Computed values

1. a single Ru adatom on Pt(111) with a quarter monolayer of N: r²SCAN+rVV10 (remark: the added element's arrangement is assumed) shortest interatomic distance to N at the top of the lowest hopping barrier 1.82 Å, height above the topmost atom of the clean surface at the saddle point of the lowest-barrier hop 0.73 Å, Bader charge at the transition state of the lowest-barrier hop 0.78 e, unsigned Hirshfeld spin moment of the adatom in the transition state for the easiest hop 0.76 Bohr magnetons
2. Zn monomer on bare AlN(10-10): r²SCAN+rVV10 shortest interatomic distance to N at the top of the lowest hopping barrier 2.66 Å, height above the topmost atom of the clean surface at the saddle point of the lowest-barrier hop 1.72 Å, Bader charge at the transition state of the lowest-barrier hop 0.00 e, unsigned Hirshfeld spin moment of the adatom in the transition state for the easiest hop 0.00 Bohr magnetons
3. Y monomer on bare TiN(100): r²SCAN+rVV10 (remark: the program warned about an electronic state) shortest distance to an N atom at the most stable adsorption site 2.17 Å, elevation above the unadsorbed surface's outermost atom at the energetically lowest site 2.17 Å, Bader charge at the most stable site 0.62 e, absolute Hirshfeld spin moment of the adatom at its most stable site 0.66 Bohr magnetons
4. Fe monomer on bare GaN(10-10): r²SCAN+rVV10 (remark: a lower site may have been missed; the adatom is metastable, as it's lower once it enters or rearranges the surface) shortest distance to an N atom at the most stable adsorption site 1.93 Å, elevation above the unadsorbed surface's outermost atom at the energetically lowest site 1.56 Å, Bader charge at the most stable site 0.46 e, absolute Hirshfeld spin moment of the adatom at its most stable site 3.76 Bohr magnetons
5. a single Al adatom on bare ZrN(100): r²SCAN+rVV10 (remark: the program warned about an electronic state) shortest interatomic distance to N at the top of the lowest hopping barrier 2.63 Å, height above the topmost atom of the clean surface at the saddle point of the lowest-barrier hop 2.08 Å, Bader charge at the transition state of the lowest-barrier hop -0.04 e, unsigned Hirshfeld spin moment of the adatom in the transition state for the easiest hop 0.00 Bohr magnetons
6. single Ta adatom on monolayer h-BN under 1.5% of biaxial tension: r²SCAN+rVV10 (remark: the program warned about an electronic state; functionals disagree on its spin) shortest distance to an N atom at the most stable adsorption site 2.28 Å, elevation above the unadsorbed surface's outermost atom at the energetically lowest site 2.28 Å, Bader charge at the most stable site 0.31 e, absolute Hirshfeld spin moment of the adatom at its most stable site 4.14 Bohr magnetons